First-principles data

Ca₃Ga₂Sn₂ (No. 71) by r²SCAN → width of the photon-energy range with hyperbolic dispersion 0.58 eV, average interband ε₂ between 800 and 2500 nm 9.1
GaTiSbO6 (P42nm) by r2SCAN shifted to the HSE06 gap → n(0) 2.09, electronic contribution to the dielectric constant 4.38, refractive index at 589 nm 2.15, long-wavelength birefringence 0.127, Δn(589 nm) 0.134, νd 27
Mg₆Ag₅ (No. 71) by r²SCAN → imaginary dielectric function ε2 (interband only) at 3 eV 4.4, imaginary dielectric function ε2 (interband only) at 5 eV 2.0
LaPd4Cu2 (I4/mmm) by r²SCAN → La 5d partial density of states at the Fermi level per eV per La atom 0.51, La 4f partial density of states at the Fermi level per eV per La atom 0.038, Pd 4d partial density of states at the Fermi level per eV per Pd atom 0.21, Cu 3d partial density of states at the Fermi level per eV per Cu atom 0.14